First-principles data

[r²SCAN+rVV10] polar o-Hf0.5Zr0.5O2 with 12.5% of the cations replaced by Gd and 3.12% of the O sites left vacant as compensation, in-plane lattice fixed to the polar phase's (001) plane at +2% biaxial strain, most stable orientation of this phase, one Hf14Zr14Gd4O62 special quasirandom structure (remark: not checked against measurements): energy relative to the polar Pca21 film = -16.4 meV per formula unit
[r²SCAN+rVV10//rev-vdW-DF2] the reaction AlH2(hfac)* → AlH2* + hfac* on Cu(111), hfac: hexafluoroacetylacetonate (remark: this method puts whole depositions too far uphill; a bond is so stretched that an adsorbate may be little more than its pieces): reaction energy (each species adsorbed separately) = 1.60 eV
[HSE06 on r²SCAN geometries] amorphous Ga-Zn-O with Ga:Zn = 2:1, O atom (bonded to 2 Ga and 1 Zn; 2.94 Å from the defect) at interstitial H (charge -1; as a hydroxyl; nearest metals Ga at 2.4 Å, Zn at 2.5 Å, Ga at 2.7 Å, Zn at 2.8 Å and Ga at 2.9 Å) (remark: such values missed their lab check; a learned potential made the glass; metals trap two of the electrons; includes a lasting rearrangement of the glass): quadrupole coupling C_Q of ¹⁷O = 5.00 MHz
[r²SCAN] amorphous In-Zn oxide (In:Zn = 2:1), O atom (bonded to 3 In at 2.04 to 2.12 Å) (the higher in coupling of 2 such), defect-free, quenched sample 3 (remark: such values missed their lab check; a learned potential made the glass): quadrupole coupling C_Q of ¹⁷O = 3.99 MHz, field-gradient asymmetry η = 0.25
[DD-PBE0 on HSE06 geometries] tetragonal SrTiO3 (I4/mcm, no. 140), Ag_Ti center, charge 0, spin 1/2, about C1 symmetry, nucleus: Ag with 6 O at 1.97 to 2.11 Å, part of the defect and with the most spin (remark: transition-metal guests' couplings missed their lab check; this charge is never the stable one; some of the distortion may be the host's own; the orbital term is left out, and may be large): axial ¹⁰⁷Ag hyperfine coupling b (A∥ = a + 2b) = -25.7 MHz
[LC-ωPBE-D3(BJ)/SMD//B3LYP-D4] aqueous-phase scission of the silicon–oxygen bond in SiF3-OSiH3 (a molecular model for SiO2) by HF, with 1 more explicit water and 1 M etchant, adduct-forming associative path (remark: this method missed its lab check): Gibbs energy of the reactant complex relative to the separated reactants (25 °C) = 24.1 kJ/mol, Gibbs energy of the first transition state relative to the separated reactants (Si-F forms and H transfer, 25 °C) = 35.9 kJ/mol, Gibbs energy of the first intermediate relative to the separated reactants (adduct, 25 °C) = 30.4 kJ/mol, Gibbs energy of the second transition state relative to the separated reactants (H transfer, 25 °C) = 63.7 kJ/mol, Gibbs energy of the product complex relative to the separated reactants (25 °C) = 24.5 kJ/mol
[transition-state theory on HSE06-D3(BJ)//r²SCAN+rVV10 with a ωB97M-V cluster correction] amorphous SiO2 with 4.1 OH per nm², reaction O-H* + O-Sn(OH)3* → (O)2Sn(OH)2* + H2O (condensation; following O-H* + SnCl4 → O-SnCl3* + HCl and then O-SnCl3* + H2O → O-SnCl2(OH)* + HCl and then O-SnCl2(OH)* + H2O → O-SnCl(OH)2* + HCl and then O-SnCl(OH)2* + H2O → O-Sn(OH)3* + HCl; the grafted Sn is bonded to one O and one OH of the surface), 1.45 nm² cell (remark: not checked against measurements; one patch of a glass that a learned potential made; the products lie above the transition state): log10 of the rate constant of crossing the barrier in s⁻¹ (100 °C) = 6.9, log10 of the rate constant of crossing the barrier in s⁻¹ (200 °C) = 8.0, log10 of the rate constant of crossing the barrier in s⁻¹ (300 °C) = 8.8, log10 of the rate constant of crossing the barrier in s⁻¹ (400 °C) = 9.3
[rev-vdW-DF2] clean Ni(111), ordered monolayer of C6H6O (R-OH → RO* + ½ H2, R = phenyl) (remark: this kind of calculation missed its lab check; at one density or more, a ring has leant over, and binds through its carbons): packing density with the lowest energy per molecule (out of 3.21, 3.85 and 4.81) = 3.85 molecules/nm²
[r²SCAN] oxygen vacancy near the a-La2O3/a-SiO2 interface, site in the amorphous SiO2 film, 0.3 Å off interface 1, bonds to 2 lanthanum and 1 silicon (remark: one site in one model; a metastable level in HSE06; the same calculation in HSE06 missed its lab check): transition level above valence band of amorphous La2O3 (+1/0) = 1.60 eV
[r²SCAN ΔSCF on r²SCAN+rVV10 geometries] bare GaAs(110), Zr atom (bonded to 4 Cl, and to 2 As and Ga of the surface) of intact adsorbed ZrCl4, coverage 0.74 per nm² (remark: not checked against measurements; less sure for a transition metal in a compound): initial-state part of the Zr 3d5/2 shift (relative to Zr bonded to 4 Cl in gaseous ZrCl4) = -0.02 eV
[r²SCAN] amorphous In-Ga oxide (In:Ga = 1:1), O atom (bonded to 3 Ga; 2.74 Å from the defect) at interstitial H (charge -1; as H on metal; nearest metals Ga at 1.5 Å, Ga at 2.6 Å, Ga at 2.9 Å, In at 2.9 Å and Ga at 3.0 Å) (remark: not checked against measurements; a learned potential made the glass; usually not the lowest form at this charge; includes a lasting rearrangement of the glass; without the cell's charged background, about 0.2 eV higher per unit of positive charge; with the core hole its sign may differ): initial-state O 1s binding-energy shift (relative to its element's mean in the defect-free film) = -0.24 eV, initial-state O 1s binding-energy shift (relative to the same atom without the defect) = -0.26 eV
[r²SCAN] Ti2AlN (P63/mmc, no. 194), vacancy-mediated migration of Nb, substitutional on the Al site, paired with V_Al: magnetic moment of Nb (at the transition state) = 0 μB, relaxation volume (at the transition state) = 4.2 Å³, shortest Nb-Ti distance (at the transition state) = 2.79 Å, shortest Nb-Al distance (at the transition state) = 2.91 Å